Calculated properties

r2SCAN with HSE06's shift predicts that amorphous Si80B20 oxide (remark: a learned potential made the glass) has a theoretical E$_{g}$ (Tauc) of 8.20 eV and a refractive index at 633 nm of 1.464.
r2SCAN+rVV10 gives amorphous Ge–Se (31 at.% Ge and 69 at.% Se) (remark: a learned potential made the glass) a mass density ρ$_{m}$ of 4.140 g/cm^3, a Young's modulus E of 15.5 GPa, a mean number of nearest neighbours of 2.62, a mean bond length ⟨d⟩ of 2.378 Å and a formation energy per atom of -0.183 eV per atom.
r2SCAN+rVV10 predicts that amorphous B–C–N (25 at.% B, 65 at.% C and 10 at.% N, ρ = 3.435 g/cm³) (remark: a learned potential made the glass) has a Young's modulus E of 809 GPa, a mean number of nearest neighbours of 4.06, a mean bond length ⟨d⟩ of 1.546 Å, a formation energy per atom of 0.412 eV per atom and a scalar pressure of 41 GPa.
DFT-r2SCAN gives amorphous As44Ge6Se37S13 (remark: a learned potential made the glass) an ε$_{s}$ of 10.5.
r2SCAN with HSE06's shift predicts that amorphous Ti51Pb40Nb9 oxide (remark: a learned potential made the glass) has a theoretical E$_{g}$ (Tauc) of 3.63 eV and a refractive index at 633 nm of 2.342.
DFT-r2SCAN predicts that amorphous Ge–Te–S (33 at.% Ge, 17 at.% Te and 50 at.% S) (remark: a learned potential made the glass) has an ε$_{s}$ of 9.29.
r2SCAN with HSE06's shift gives amorphous Sb–Te–S (60 at.% Sb, 19 at.% Te and 21 at.% S) (remark: a learned potential made the glass) a refractive index at 1550 nm of 4.961.
a learned potential predicts that amorphous Mg$_{0.36}$Si$_{0.3}$Al$_{0.29}$Ti$_{0.05}$O$_{x}$ has a ρ$_{mass}$ of 2.739 g/cm^3, a number density n of 80.19 atoms/nm³ and a coordination number averaged over all cations of 4.423.
r2SCAN+rVV10 gives amorphous Ge–Sb–S (35 at.% Ge, 15 at.% Sb and 50 at.% S) (remark: a learned potential made the glass) a mass density ρ$_{m}$ of 3.842 g/cm^3, a Young's modulus E of 27.9 GPa, a mean number of nearest neighbours of 2.85, a mean bond length ⟨d⟩ of 2.400 Å and a formation energy per atom of -0.166 eV per atom.
r2SCAN with HSE06's shift gives amorphous Ge21Te79 (remark: a learned potential made the glass) a refractive index at 1550 nm of 4.522.
a learned potential gives amorphous Ge–As–Se–S (11.5 at.% Ge, 24 at.% As, 38.7 at.% Se and 25.8 at.% S) a ρ$_{mass}$ of 3.576 g/cm^3, a number density n of 33.05 atoms/nm³ and a mean number of nearest neighbours per atom of 2.476.
r2SCAN with HSE06's shift gives amorphous Zn39Si28W20Ga13 oxide (remark: a learned potential made the glass) a theoretical E$_{g}$ (Tauc) of 4.33 eV and a refractive index at 633 nm of 1.756.
r2SCAN+rVV10 gives amorphous Si$_{0.65}$Ba$_{0.35}$O$_{x}$ (remark: a learned potential made the glass) a mass density ρ$_{m}$ of 3.682 g/cm^3, a Young's modulus E of 55.1 GPa, an average number of nearest neighbors per cation of 5.26, a mean bond length ⟨d⟩ of 2.227 Å and a formation energy per atom of -3.13 eV per atom.
r2SCAN with HSE06's shift predicts that amorphous germanium-arsenic-tellurium-selenium (20 at.% Ge, 30 at.% As, 40 at.% Te and 10 at.% Se) (remark: a learned potential made the glass; this method failed a lab check: Tauc gap, between like materials) has a theoretical E$_{g}$ (Tauc) of 0.796 eV.
a learned potential gives amorphous Ge20S80 a ρ$_{mass}$ of 2.258 g/cm^3, a number density n of 33.85 atoms/nm³ and a mean number of nearest neighbours per atom of 2.404.
r2SCAN+rVV10 gives amorphous Si-B-Mg-O-N (cation ratio Si:B:Mg = 48:27:25, N/(N+O) = 0.1) (remark: a learned potential made the glass) a mean bond length ⟨d⟩ of 1.708 Å and a formation energy per atom of -2.65 eV per atom.